First-principles data

Q: What does rev-vdW-DF2 give for trigonal SbBN2 (P-3m1)?
A: The D_calc is 4.728 g/cm^3, the mean nearest-neighbor separation is 1.840 angstrom, the lattice constant a is 2.859 angstrom, the unit-cell parameter c is 15.94 angstrom and the average of the 3 shortest interatomic distances from the Sb site is 2.030 angstrom.

Q: What does rev-vdW-DF2 give for NbMoTe4 (P-6m2)?
A: The D_calc is 7.480 g/cm^3, the mean nearest-neighbor separation is 2.768 angstrom, the lattice constant a is 3.604 angstrom, the unit-cell parameter c is 13.80 angstrom and the average of the 6 shortest interatomic distances from the Mo site is 2.743 angstrom.

Q: What does PBEsol give for tetragonal chromium manganese boride Cr2MnB2 (P4/mbm) (remark: not the ground state)?
A: The D_calc is 7.021 g/cm^3, the mean nearest-neighbor separation is 2.025 angstrom, the lattice constant a is 5.480 angstrom, the unit-cell parameter c is 2.844 angstrom and the average of the 6 shortest interatomic distances from the Cr site is 2.158 angstrom.

Q: What does rev-vdW-DF2 give for trigonal CdSiAsF (P3m1)?
A: The D_calc is 4.749 g/cm^3, the mean nearest-neighbor separation is 2.363 angstrom, the lattice constant a is 3.781 angstrom, the unit-cell parameter c is 13.24 angstrom and the average of the 3 shortest interatomic distances from the F site is 2.270 angstrom.

Task: estimate the PBEsol result for 4H-zinc monosulfide (P6_3mc) (initial space group P63mc).
Answer: D_calc 4.210 g/cm^3, mean nearest-neighbor separation 2.319 angstrom, lattice constant a 3.785 angstrom, unit-cell parameter c 12.39 angstrom and d_min(Zn–any atom) 2.318 angstrom
In experiments on it, a = 3.82, c = 12.48 Å (4H). In experiments on ZnS (phase not stated), the density is 4.09 g/cm³ (300 K).

Q: What does PBE give for Ge3Sn (Cm)?
A: The D_calc is 5.194 g/cm^3, the mean nearest-neighbor separation is 2.540 angstrom, the lattice constant a is 14.02 angstrom, the b-axis length is 4.242 angstrom, the unit-cell parameter c is 12.00 angstrom and the β (conventional cell) is 115.2 degrees.

Q: What does PBEsol give for orthorhombic SnTiCaSrO6 (Pmmm)?
A: The D_calc is 5.233 g/cm^3, the mean nearest-neighbor separation is 2.116 angstrom, the lattice constant a is 3.968 angstrom, the b-axis length is 5.579 angstrom, the unit-cell parameter c is 5.594 angstrom and the average of the 12 shortest interatomic distances from the Ca site is 2.790 angstrom.

Q: What does PBE give for Sn3As4 (P63/m)?
A: The D_calc is 4.623 g/cm^3, the mean nearest-neighbor separation is 2.675 angstrom, the lattice constant a is 11.21 angstrom, the unit-cell parameter c is 4.331 angstrom and the average of the 3 shortest interatomic distances from the As site is 2.689 angstrom.

Task: estimate the PBE result for monoclinic ordered InSb0.2As0.8 (Cm).
Answer: D_calc 5.349 g/cm^3, mean nearest-neighbor separation 2.696 angstrom, lattice constant a 14.72 angstrom, b-axis length 4.442 angstrom, unit-cell parameter c 10.87 angstrom and β (conventional cell) 119.5 degrees

Task: estimate the PBE result for orthorhombic potassium sodium cobalt fluoride KNaCoF4 (Fmm2).
Answer: D_calc 3.131 g/cm^3, mean nearest-neighbor separation 2.141 angstrom, lattice constant a 5.794 angstrom, b-axis length 5.796 angstrom, unit-cell parameter c 12.45 angstrom and average of the 6 shortest interatomic distances from the Co site 2.036 angstrom

Q: What does PBEsol give for tetragonal intermetallic IrAl6 (I4/mmm)?
A: The D_calc is 5.379 g/cm^3, the mean nearest-neighbor separation is 2.732 angstrom, the lattice constant a is 2.845 angstrom, the unit-cell parameter c is 27.01 angstrom and the average of the 8 shortest interatomic distances from the Ir site is 2.582 angstrom.

Q: What does PBEsol give for hexagonal intermetallic MoSn (P6_3mc)?
A: The D_calc is 8.080 g/cm^3, the mean nearest-neighbor separation is 2.632 angstrom, the lattice constant a is 4.371 angstrom, the unit-cell parameter c is 10.66 angstrom and the average of the 4 shortest interatomic distances from the Mo site is 2.679 angstrom.